Compound, Case, Method, Remark, Result
amorphous InGaZnO4 quenched at 270 K/ps, "Ga atom (neighbours O at 1.84 and 1.84 Å; H at 1.66 Å; nearest metal Zn at 2.71 Å; 1.34 Å from the defect) with the most spin in its sphere at an O vacancy holding one H (charge 0; as H on metal; the missing O was bonded to 1 In, 1 Ga and 1 Zn; nearest metals Ga at 1.3 Å, Zn at 2.2 Å, In at 2.3 Å, In at 3.1 Å and Ga at 3.5 Å)", LAK on r2SCAN geometries, a learned potential made the glass; it may ionize in a larger cell; this form is never the stable one in HSE06, Ns↑ − Ns↓ in the atom's PAW sphere 0.088 electrons; p component of the local spin magnetization in the PAW sphere 0.107 electrons; l = 2 spin population in the atom's PAW augmentation sphere 0.008 electrons
amorphous In-Ga-Zn oxide (In:Ga:Zn = 1:4:1), "In atom (neighbours O at 2.06, 2.11, 2.15, 2.16 and 2.25 Å; nearest metal Zn at 3.07 Å; 4.35 Å from the defect) at an O vacancy with one H 3.7 Å away (charge 0; as H on metal; the missing O was bonded to 3 Ga; the metals nearest to the vacant site are Ga at 1.5 Å, Zn at 2.1 Å, Ga at 2.6 Å, Ga at 3.1 Å and In at 4.0 Å)", r2SCAN, a learned potential made the glass; this form is never the stable one in HSE06, Ns↑ − Ns↓ in the atom's PAW sphere 0.002 electrons; p component of the local spin magnetization in the PAW sphere 0.001 electrons; l = 2 spin population in the atom's PAW augmentation sphere 0.001 electrons
non-crystalline In–Ga–Zn oxide with [In]:[Ga]:[Zn] = 2:3:1, "In atom (neighbours O at 1.99, 2.09, 2.13, 2.32 and 2.36 Å; nearest metal Zn at 3.10 Å; 4.96 Å from the defect) at an O vacancy with one H 2.3 Å away (charge 0; as H on metal; the missing O was bonded to 2 Ga and 1 Zn; the metals nearest to the vacant site are Ga at 1.6 Å, Zn at 2.6 Å, Ga at 2.9 Å, Zn at 3.4 Å and Ga at 3.4 Å)", LAK on r2SCAN geometries, a learned potential made the glass; this form is never the stable one in HSE06, Ns↑ − Ns↓ in the atom's PAW sphere 0.001 electrons; p component of the local spin magnetization in the PAW sphere 0.000 electrons; l = 2 spin population in the atom's PAW augmentation sphere 0.000 electrons
amorphous Ga-Zn mixed oxide with a molar Ga-to-Zn ratio of 1:2, "O atom (neighbours Ga at 1.89 Å (which has 5 O), Ga at 1.90 Å (3 O), Zn at 1.95 Å (4 O); 2.78 Å from the defect) at an O vacancy (charge +1; the missing O was bonded to 1 Ga and 2 Zn; nearest metals Ga at 1.6 Å, Zn at 1.9 Å, Zn at 2.1 Å, Ga at 2.9 Å and Zn at 3.4 Å)", r2SCAN, a learned potential made the glass; this form is never the stable one in HSE06, Ns↑ − Ns↓ in the atom's PAW sphere 0.007 electrons; p component of the local spin magnetization in the PAW sphere 0.048 electrons
non-crystalline In–Ga–Zn oxide with [In]:[Ga]:[Zn] = 1:1:4, "O atom (neighbours Ga at 1.85 Å (which has 4 O), Ga at 1.86 Å (3 O), Zn at 1.99 Å (5 O); 2.97 Å from the defect) at an O vacancy holding one H (charge 0; as H on metal; the missing O was bonded to 1 Ga and 2 Zn; nearest metals Zn at 1.7 Å, Ga at 1.8 Å, Zn at 2.1 Å, Zn at 3.1 Å and Zn at 3.2 Å)", r2SCAN, a learned potential made the glass; it may ionize in a larger cell; this form is never the stable one in HSE06, Ns↑ − Ns↓ in the atom's PAW sphere 0.006 electrons; p component of the local spin magnetization in the PAW sphere 0.038 electrons
non-crystalline In–Ga–Zn oxide with [In]:[Ga]:[Zn] = 1:2:1, "O atom (neighbours Ga at 1.89 Å (which has 4 O), Ga at 1.90 Å (4 O), Ga at 1.96 Å (3 O); 2.48 Å from the defect) at an O vacancy holding one H (charge 0; as H on metal; the missing O was bonded to 1 In, 1 Ga and 1 Zn; nearest metals Ga at 1.8 Å, Zn at 2.2 Å, In at 2.5 Å, Zn at 3.2 Å and Ga at 3.2 Å)", HSE06 on r2SCAN geometries, a learned potential made the glass; this form is never the stable one in HSE06, Ns↑ − Ns↓ in the atom's PAW sphere 0.013 electrons; p component of the local spin magnetization in the PAW sphere 0.055 electrons
am-Ga2O3, "Ga atom (neighbours O at 1.82, 1.84, 1.87 and 1.87 Å; nearest metal Ga at 3.09 Å; 4.13 Å from the defect) at an O vacancy holding one H (charge 0; as H on metal; the missing O was bonded to 3 Ga; nearest metals Ga at 1.7 Å, Ga at 2.5 Å, Ga at 2.7 Å, Ga at 3.2 Å and Ga at 3.7 Å)", LAK on r2SCAN geometries, a learned potential made the glass; this form is never the stable one in HSE06, Ns↑ − Ns↓ in the atom's PAW sphere 0.004 electrons; p component of the local spin magnetization in the PAW sphere 0.003 electrons; l = 2 spin population in the atom's PAW augmentation sphere 0.001 electrons
amorphous In-Zn oxide (In:Zn = 2:1), "O atom (neighbours Zn at 1.92 Å (which has 4 O), In at 2.03 Å (3 O), In at 2.18 Å (5 O); 3.89 Å from the defect) at an O vacancy holding one H (charge 0; as H on metal; the missing O was bonded to 3 In; nearest metals In at 1.8 Å, In at 2.3 Å, In at 2.3 Å, Zn at 3.1 Å and In at 3.5 Å)", LAK on r2SCAN geometries, a learned potential made the glass; it may ionize in a larger cell; this form is never the stable one in HSE06, Ns↑ − Ns↓ in the atom's PAW sphere 0.003 electrons; p component of the local spin magnetization in the PAW sphere 0.054 electrons
amorphous In-Zn mixed oxide with a molar In-to-Zn ratio of 1:2, "In atom (neighbours O at 2.13, 2.13, 2.14, 2.28 and 2.31 Å; nearest metal Zn at 2.97 Å; 2.2 Å from the defect) at an O vacancy with one H 2.0 Å away (charge 0; as H on metal; the missing O was bonded to 2 In and 2 Zn; the metals nearest to the vacant site are Zn at 1.9 Å, In at 2.0 Å, In at 2.2 Å, Zn at 3.0 Å and Zn at 3.3 Å)", r2SCAN, a learned potential made the glass; it may ionize in a larger cell; this form is never the stable one in HSE06, Ns↑ − Ns↓ in the atom's PAW sphere 0.019 electrons; p component of the local spin magnetization in the PAW sphere 0.019 electrons; l = 2 spin population in the atom's PAW augmentation sphere 0.007 electrons
amorphous Ga-Zn mixed oxide with a molar Ga-to-Zn ratio of 1:1, "Zn atom (neighbours O at 1.92, 2.09 and 2.27 Å; nearest metal Zn at 2.65 Å; 3.43 Å from the defect) with the most spin in its sphere at an O vacancy holding one H (charge 0; as H on metal; the missing O was bonded to 2 Ga and 1 Zn; nearest metals Ga at 1.9 Å, Ga at 2.0 Å, Zn at 3.4 Å, Ga at 3.7 Å and Ga at 3.7 Å)", HSE06 on r2SCAN geometries, a learned potential made the glass; this form is never the stable one in HSE06, Ns↑ − Ns↓ in the atom's PAW sphere 0.165 electrons; p component of the local spin magnetization in the PAW sphere 0.074 electrons; l = 2 spin population in the atom's PAW augmentation sphere -0.007 electrons
amorphous Ga-Zn mixed oxide with a molar Ga-to-Zn ratio of 1:5, "Zn atom (neighbours O at 1.98, 1.99, 2.03 and 2.04 Å; nearest metal Zn at 2.84 Å; 3.05 Å from the defect) at an O vacancy with one H 3.4 Å away (charge 0; as H on metal; the missing O was bonded to 1 Ga and 3 Zn; the metals nearest to the vacant site are Ga at 1.6 Å, Zn at 1.9 Å, Zn at 2.4 Å, Zn at 2.5 Å and Zn at 3.3 Å)", HSE06 on r2SCAN geometries, a learned potential made the glass; the structure isn't a minimum in HSE06; this form is never the stable one in HSE06, Ns↑ − Ns↓ in the atom's PAW sphere 0.002 electrons; p component of the local spin magnetization in the PAW sphere 0.002 electrons; l = 2 spin population in the atom's PAW augmentation sphere 0.001 electrons
amorphous In-Ga-Zn oxide (In:Ga:Zn = 10:1:1), "In atom (neighbours O at 2.06, 2.07, 2.12, 2.16 and 2.17 Å; nearest metal In at 3.14 Å; 4.66 Å from the defect) at an O vacancy holding one H (charge 0; as H on metal; the missing O was bonded to 3 In and 1 Ga; nearest metals Ga at 1.8 Å, In at 2.3 Å, In at 2.5 Å, In at 2.8 Å and In at 3.5 Å)", r2SCAN, a learned potential made the glass; it may ionize in a larger cell; this form is never the stable one in HSE06, Ns↑ − Ns↓ in the atom's PAW sphere 0.003 electrons; p component of the local spin magnetization in the PAW sphere 0.003 electrons; l = 2 spin population in the atom's PAW augmentation sphere 0.001 electrons
amorphous In-Zn oxide (In:Zn = 1:5), "In atom (neighbours O at 2.14, 2.19, 2.23 and 2.42 Å; nearest metal Zn at 3.07 Å; 2.22 Å from the defect) with the most spin in its sphere at an O vacancy holding one H (charge 0; as H on metal; the missing O was bonded to 3 In; nearest metals In at 2.1 Å, In at 2.2 Å, In at 2.8 Å, In at 3.5 Å and Zn at 3.6 Å)", r2SCAN, a learned potential made the glass; it may ionize in a larger cell; this form is never the stable one in HSE06, Ns↑ − Ns↓ in the atom's PAW sphere 0.196 electrons; p component of the local spin magnetization in the PAW sphere 0.079 electrons; l = 2 spin population in the atom's PAW augmentation sphere 0.000 electrons
amorphous In-Ga-Zn oxide (In:Ga:Zn = 5:1:6), "Zn atom (neighbours O at 1.90, 1.93 and 1.94 Å; nearest metal In at 2.75 Å; 1.9 Å from the defect) at an O vacancy holding one H (charge 0; as H on metal; the missing O was bonded to 2 In and 2 Zn; nearest metals Zn at 1.9 Å, In at 2.0 Å, In at 2.0 Å, Zn at 2.3 Å and Zn at 3.1 Å)", r2SCAN, a learned potential made the glass; it may ionize in a larger cell; this form is never the stable one in HSE06, Ns↑ − Ns↓ in the atom's PAW sphere 0.032 electrons; p component of the local spin magnetization in the PAW sphere 0.045 electrons; l = 2 spin population in the atom's PAW augmentation sphere 0.009 electrons
amorphous Ga-Zn mixed oxide with a molar Ga-to-Zn ratio of 2:1, "Zn atom (neighbours O at 1.92, 1.95, 2.05 and 2.15 Å; nearest metal Ga at 2.95 Å; 5.34 Å from the defect) at an O vacancy holding one H (charge 0; as H on metal; the missing O was bonded to 3 Ga; nearest metals Ga at 2.2 Å, Ga at 2.3 Å, Ga at 2.4 Å, Ga at 2.7 Å and Zn at 3.0 Å)", r2SCAN, a learned potential made the glass; this form is never the stable one in HSE06, Ns↑ − Ns↓ in the atom's PAW sphere 0.002 electrons; p component of the local spin magnetization in the PAW sphere 0.000 electrons; l = 2 spin population in the atom's PAW augmentation sphere 0.000 electrons
non-crystalline In–Ga–Zn oxide with [In]:[Ga]:[Zn] = 2:1:1, "O atom (neighbours Ga at 1.92 Å (which has 5 O), In at 2.06 Å (4 O), Zn at 2.07 Å (4 O), Zn at 2.08 Å (4 O); 3.68 Å from the defect) at an O vacancy holding one H (charge 0; as H on metal; the missing O was bonded to 3 In and 1 Zn; nearest metals In at 2.0 Å, In at 2.1 Å, In at 2.4 Å, Zn at 2.5 Å and Zn at 3.5 Å)", LAK on r2SCAN geometries, a learned potential made the glass; it may ionize in a larger cell; this form is never the stable one in HSE06, Ns↑ − Ns↓ in the atom's PAW sphere 0.005 electrons; p component of the local spin magnetization in the PAW sphere 0.052 electrons
amorphous In-Zn mixed oxide with a molar In-to-Zn ratio of 1:1, "In atom (neighbours O at 2.08, 2.09, 2.12 and 2.35 Å; H at 1.91 Å; nearest metal Zn at 3.03 Å; 1.91 Å from the defect) at an O vacancy holding one H (charge 0; as H on metal; the missing O was bonded to 1 In and 2 Zn; nearest metals Zn at 1.6 Å, In at 2.1 Å, Zn at 2.3 Å, In at 2.9 Å and Zn at 3.4 Å)", r2SCAN, a learned potential made the glass; this form is never the stable one in HSE06, Ns↑ − Ns↓ in the atom's PAW sphere 0.007 electrons; p component of the local spin magnetization in the PAW sphere 0.009 electrons; l = 2 spin population in the atom's PAW augmentation sphere 0.002 electrons
non-crystalline In–Ga–Zn oxide with [In]:[Ga]:[Zn] = 3:1:1, "O atom (neighbours In at 2.12 Å (which has 4 O), In at 2.21 Å (6 O), In at 2.26 Å (5 O), In at 2.27 Å (6 O); 2.71 Å from the defect) at an O vacancy holding one H (charge 0; as H on metal; the missing O was bonded to 3 In; nearest metals In at 2.0 Å, In at 2.1 Å, In at 2.1 Å, Ga at 3.5 Å and In at 3.8 Å)", LAK on r2SCAN geometries, a learned potential made the glass; it may ionize in a larger cell; this form is never the stable one in HSE06, Ns↑ − Ns↓ in the atom's PAW sphere 0.007 electrons; p component of the local spin magnetization in the PAW sphere 0.052 electrons
amorphous In-Ga-Zn oxide (In:Ga:Zn = 1:1:2), "O atom (neighbours Zn at 1.99 Å (which has 5 O), In at 2.15 Å (6 O), In at 2.16 Å (5 O); 3.19 Å from the defect) at an O vacancy with one H 3.6 Å away (charge 0; as H on metal; the missing O was bonded to 1 In, 1 Ga and 2 Zn; the metals nearest to the vacant site are In at 2.0 Å, In at 2.0 Å, Zn at 2.1 Å, Ga at 2.6 Å and Zn at 3.3 Å)", HSE06 on r2SCAN geometries, a learned potential made the glass; it may ionize in a larger cell; this form is never the stable one in HSE06, Ns↑ − Ns↓ in the atom's PAW sphere 0.006 electrons; p component of the local spin magnetization in the PAW sphere 0.035 electrons
amorphous In-Ga mixed oxide with a molar In-to-Ga ratio of 1:1, "In atom (neighbours O at 2.04, 2.07 and 2.20 Å; nearest metal Ga at 3.03 Å; 1.58 Å from the defect) with the most spin in its sphere at an O vacancy with one H 3.2 Å away (charge 0; as H on metal; the missing O was bonded to 1 In and 2 Ga; the metals nearest to the vacant site are In at 1.6 Å, Ga at 2.0 Å, Ga at 2.7 Å, Ga at 3.5 Å and In at 3.7 Å)", HSE06 on r2SCAN geometries, a learned potential made the glass; this form is never the stable one in HSE06, Ns↑ − Ns↓ in the atom's PAW sphere 0.179 electrons; p component of the local spin magnetization in the PAW sphere 0.113 electrons; l = 2 spin population in the atom's PAW augmentation sphere -0.001 electrons